When La1 P1 S1 (No. 62) is calculated with r2SCAN, the enthalpy of formation is -1.90 eV/atom.